crystal, symmetry, theory, enthalpy of formation [eV per atom]
CuLiAs, "P4/nmm, No. 129", r2SCAN meta-GGA, -0.44
AgCu3Ba2, "P-6m2, No. 187", r2SCAN meta-GGA, 0.01